Computed values

Compound  Symmetry  System  Theory  Remark  Result
PdGeS3  C2/m  Bi substituting for Ge, 1 in 6  rVV10  -  substitution energy 1.4 eV
Ca₄MgAu  #216  Li_{Mg} defect, 1 of 4 replaced  MACE-MPA-0 (machine-learned potential)  -  substitution energy 0.2 eV
(110)-oriented TiRuCoAl surface  #216  10.4-Å-thick slab  DFT (PBEsol)  -  surface energy 2.7 J/m²
(10-10)-oriented manganese monogermanide surface  #191  15.9-Å-thick slab  MACE-MPA-0 (machine-learned potential)  -  surface energy 1.2 J/m²
CsO3  P21/c  (100) surface, 11.6 Å film  r2SCAN meta-GGA  doubtful: it includes the strain energy of another functional's geometry  surface energy 0.1 J/m²
(100)-oriented Sr₂CoOsO₆ surface  #87  8.2-Å-thick slab  HSE06 hybrid DFT  -  net magnetic moment 0.6 μB per atom
Ag₃Zn₃In  #176  Zn_{Ag}× defect, calculated in a cell of 28 atoms  HISS  doubtful  density of states within about 0.4 eV of the Fermi level 0.199 states/eV per atom
BaZn₂Sb₂  -  thin film exposing the (100) face, ~13 Å thick, indexed on the ordered crystal's axes, outermost Zn replaced by Cd  HSE06 hybrid DFT  -  computed band gap 0.0 eV